DFT results

With PET-OMat-S (machine-learned potential), we obtain for Zn3Mg5S7Se (P3m1) a C44 of 18.80 GPa, a Voigt-Reuss-Hill Poisson ratio ν_VRH of 0.332, a longitudinal wave velocity of the polycrystalline aggregate of 5.492 km/s, a transverse wave speed c_T in a polycrystalline solid of 2.753 km/s and an elastic Debye temperature θ_D of 325.9 K.
With PET-OMat-S (machine-learned potential), we obtain for Co3PtNi3 (R3m) a C44 of 76.86 GPa, a Voigt-Reuss-Hill Poisson ratio ν_VRH of 0.299, a longitudinal wave velocity of the polycrystalline aggregate of 5.509 km/s, a transverse wave speed c_T in a polycrystalline solid of 2.948 km/s and an elastic Debye temperature θ_D of 431.1 K.
Calculations on Al5Co (P4/mmm) with EAM (force field) yield a C44 of 38.72 GPa, a Voigt-Reuss-Hill Poisson ratio ν_VRH of 0.319, a longitudinal wave velocity of the polycrystalline aggregate of 6.077 km/s, a transverse wave speed c_T in a polycrystalline solid of 3.131 km/s and an elastic Debye temperature θ_D of 417.3 K.
Calculations on Mn6O (P-31m) with CHGNet 0.3.0 (machine-learned potential) (remark: doubtful: it relaxed to a cell whose proportions differ from the given one's by over 8%) yield a C44 of 49.30 GPa, a Voigt-Reuss-Hill Poisson ratio ν_VRH of 0.380, a longitudinal wave velocity of the polycrystalline aggregate of 5.982 km/s, a transverse wave speed c_T in a polycrystalline solid of 2.634 km/s and an elastic Debye temperature θ_D of 407.1 K.
Calculations on Sr2TiPbO6 (P4/mmm) with MACE-MPA-0 (machine-learned potential) yield a C44 of 62.41 GPa.
Calculations on TaSi7C8 (P3m1) with PET-OMAD-S (machine-learned potential) yield a C44 of 75.53 GPa.
With GFN1-xTB (tight binding), we obtain for B4N3P (P-6m2) (remark: doubtful: it relaxed to a cell whose proportions differ from the given one's by over 8%) a C44 of 2.96 GPa and a Voigt-Reuss-Hill Poisson ratio ν_VRH of 0.327.
Calculations on ZnCoO2 (P3m1) with PET-OMat-S (machine-learned potential) (remark: not the ground state) yield a C44 of 32.09 GPa.
Calculations on GaScCuO4 (R3m) with SevenNet-l3i5 (machine-learned potential) yield a C44 of 40.44 GPa, a Voigt-Reuss-Hill Poisson ratio ν_VRH of 0.377, a longitudinal wave velocity of the polycrystalline aggregate of 6.719 km/s, a transverse wave speed c_T in a polycrystalline solid of 2.986 km/s and an elastic Debye temperature θ_D of 443.0 K.
With PET-OMat-S (machine-learned potential), we obtain for MgHg3S3Se (R3m) a C44 of 14.47 GPa.
Calculations on GeSi4C4Sn (R3m) with SevenNet-0 (machine-learned potential) yield a C44 of 54.67 GPa.
With MACE-MPA-0 (machine-learned potential), we obtain for Al2CoRh (P4/mmm) a C44 of 127.4 GPa, a Voigt-Reuss-Hill Poisson ratio ν_VRH of 0.270, a longitudinal wave velocity of the polycrystalline aggregate of 6.938 km/s, a transverse wave speed c_T in a polycrystalline solid of 3.895 km/s and an elastic Debye temperature θ_D of 553.5 K.
Calculations on Li6CSe (P-6m2) with MACE-MPA-0 (machine-learned potential) yield a C44 of 18.51 GPa, a Voigt-Reuss-Hill Poisson ratio ν_VRH of 0.306, a longitudinal wave velocity of the polycrystalline aggregate of 5.580 km/s, a transverse wave speed c_T in a polycrystalline solid of 2.951 km/s and an elastic Debye temperature θ_D of 417.6 K.
With GGA-PBEsol, we obtain for rock-salt InP (Fm-3m) a C44 of 29.48 GPa, a Voigt-Reuss-Hill Poisson ratio ν_VRH of 0.294, a longitudinal wave velocity of the polycrystalline aggregate of 4.851 km/s, a transverse wave speed c_T in a polycrystalline solid of 2.619 km/s and an elastic Debye temperature θ_D of 319.1 K. Experiment gives InP (F-43m) a longitudinal speed of sound of 5.13 km/s. Experiment gives InP (zincblende, F-43m) a Poisson's ratio of 0.369 (300 K, stress and strain within {111} plane; derived from measured elastic constants, ultrasonic wave velocity), a transverse speed of sound of 3.103 km/s (300 K, one of two shear modes) and a Debye temperature of 321 K (300 K).
Calculations on B2 RuAl (Pm-3m) with rev-vdW-DF2 yield a C44 of 128.2 GPa.
Calculations on Nb3CN (R3m) with PET-OMAD-S (machine-learned potential) yield a C44 of 56.50 GPa, a Voigt-Reuss-Hill Poisson ratio ν_VRH of 0.352, a longitudinal wave velocity of the polycrystalline aggregate of 6.389 km/s, a transverse wave speed c_T in a polycrystalline solid of 3.056 km/s and an elastic Debye temperature θ_D of 441.3 K.
Calculations on Cu (Fm-3m) with LDA yield a C44 of 99.78 GPa, a Voigt-Reuss-Hill Poisson ratio ν_VRH of 0.349, a longitudinal wave velocity of the polycrystalline aggregate of 5.335 km/s, a transverse wave speed c_T in a polycrystalline solid of 2.572 km/s and an elastic Debye temperature θ_D of 387.8 K. Experimentally, Cu (Fm-3m) has a C44 of 75.4 GPa (cubic, single crystal, 298 K), a Poisson's ratio of 0.35 (fcc, 293 K), a longitudinal speed of sound of 5010 m/s (298 K, rolled), a transverse speed of sound of 2.325 km/s (293 K) and a Debye temperature of 344 K (calorimetric, limit T to 0 K).
With PET-OMat-S (machine-learned potential), we obtain for AlBO3 (R-3c) (lattice parameters set to GaBO3 values) a C44 of 65.03 GPa, a Voigt-Reuss-Hill Poisson ratio ν_VRH of 0.210, a longitudinal wave velocity of the polycrystalline aggregate of 8.947 km/s, a transverse wave speed c_T in a polycrystalline solid of 5.421 km/s and an elastic Debye temperature θ_D of 859.8 K.
With GGA-PBEsol, we obtain for Ge3C (P-4m2) a C44 of 84.22 GPa, a Voigt-Reuss-Hill Poisson ratio ν_VRH of 0.242, a H_V (empirical estimate) of 9.546 GPa, a longitudinal wave velocity of the polycrystalline aggregate of 5.724 km/s, a transverse wave speed c_T in a polycrystalline solid of 3.338 km/s and an elastic Debye temperature θ_D of 430.2 K.
With MACE-MPA-0 (machine-learned potential), we obtain for Sc4Sb2O (I4/mmm) a C44 of 3.35 GPa.
With SevenNet-0 (machine-learned potential), we obtain for NbTa5N6 (P-6) a C44 of 108.5 GPa.
With PET-OMat-S (machine-learned potential), we obtain for CoMo3 (P4/mmm) a C44 of 108.3 GPa, a Voigt-Reuss-Hill Poisson ratio ν_VRH of 0.357, a longitudinal wave velocity of the polycrystalline aggregate of 5.766 km/s, a transverse wave speed c_T in a polycrystalline solid of 2.719 km/s and an elastic Debye temperature θ_D of 372.2 K.
Calculations on AlGaIn2O6 (R3) with SevenNet-l3i5 (machine-learned potential) yield a C44 of 70.33 GPa, a Voigt-Reuss-Hill Poisson ratio ν_VRH of 0.315, a longitudinal wave velocity of the polycrystalline aggregate of 6.756 km/s, a transverse wave speed c_T in a polycrystalline solid of 3.514 km/s and an elastic Debye temperature θ_D of 522.5 K.
Calculations on Cd2PdLi (Fm-3m) (at 5 gigapascals) with GGA-PBEsol yield a C44 of 67.24 GPa and a Voigt-Reuss-Hill Poisson ratio ν_VRH of 0.378.